r2SCAN+rVV10, averaged at 300 K predicts that perite PbBiO2Cl has a mean hole mass of 1.93 mₑ.
r2SCAN, averaged at 300 K, over all directions gives monoclinic TbIBr2 in C2/m a mean hole mass of 1.45 mₑ.